Computed values

DFT-r2SCAN gives Hf at the Σ9 (114)[1-10] symmetric tilt grain boundary in bcc Mo (one solute atom per 0.84 nm²) (remark: this method missed its lab check) a segregation energy from a substitutional site in bulk Mo (negative if bound) (most stable site) of -1.27 eV.